BiScO3 in P3m1 by LAK => average electron effective mass 0.42 m0
P4S5 (tetraphosphorus pentasulfide) in #11, +1.8% shear strain between [100] and [010] by PBEsol+D3(BJ) (remark: doubtful) => directionally averaged hole effective mass (harmonic mean) 1.937 m0
ordered Zr0.5Ti4.5Ge3 in #38 by PET-OMat-S (machine-learned potential) => minimum optical phonon frequency ω_min at the Γ point (imaginary modes negative) 95.43 cm⁻¹
PbGe4Se3Te2 in #160, -1.2% biaxial strain in the (0001) plane by r²SCAN => average volume per atom 26 Å³/atom
ordered TiGe0.5Si0.5O4 in #12 by SevenNet-0 (machine-learned potential) (remark: without LO-TO splitting) => highest phonon wavenumber at q = 0 (without LO–TO splitting) 787 cm⁻¹
Sr3ZrTi2O9 in #164, -1.5% biaxial strain in the (11-20) plane by PBEsol => average electron effective mass 0.56 m0
ZnGeN2 in R3m by PBE+D3 => elastic stiffness c44 66.91 GPa
Fe2IrNi in #123 by r²SCAN => N(E) within ~0.2 eV of EF 0.847 states/eV per atom, spin polarisation of the electronic states near the Fermi level -73.80 %, maximum local spin moment 3.374 Bohr magnetons